{"compound": "transition state for diffusion of N into the Al-terminated θ-CuAl2(001) surface", "system": "the weakest-bound atom of a 9.6 N atoms/nm² adlayer (7 per cell), others kept on the surface, between its most stable site within 2.15 Å below the surface and that 2.15–5 Å deep", "method": "rev-vdW-DF2", "remark": "the layer reconstructs the surface, and other reconstructions may be lower; a whole plane shifted sideways, so it may depend on the slab's size; the saddle leads to a state with another adatom moved", "smaller of the two nitrogen normal-mode frequencies transverse to the reaction path with the host immobilized [cm⁻¹]": 409, "frozen-host vibration frequency of the nitrogen atom for the harder of its two modes transverse to the path [cm⁻¹]": 689}
{"compound": "interstitial nitrogen just below the Ni/Si-terminated (010) surface of NiSi", "system": "b shortest, c longest (b < a < c), N layer of 10.4 nm⁻², 6 per cell, least tightly bound atom in the most stable site at depth ≤ 2.15 Å, with the others still on the surface", "method": "rev-vdW-DF2", "remark": "a host atom moved far off its site; metastable, as a structure with a displaced host atom lies lower", "N vibrational frequency (lowest of three modes, frozen lattice) [cm⁻¹]": 403, "wavenumber ν̃ of the second highest of three localised nitrogen vibrations in a static lattice [cm⁻¹]": 549, "highest of the three N normal-mode frequencies in a rigid host [cm⁻¹]": 672}
{"compound": "transition state for diffusion of N into the Mo/Si-terminated tetragonal MoSi2(110) surface", "system": "N coverage 5.6 nm⁻² (3 per cell), least strongly bound atom between its lowest-energy surface and subsurface (depth ≤ 2.15 Å) sites, others stay on the surface", "method": "rev-vdW-DF2", "remark": "the saddle leads to a state with another adatom moved", "smaller of the two nitrogen normal-mode frequencies transverse to the reaction path with the host immobilized [cm⁻¹]": 285, "frozen-host vibration frequency of the nitrogen atom for the harder of its two modes transverse to the path [cm⁻¹]": 904}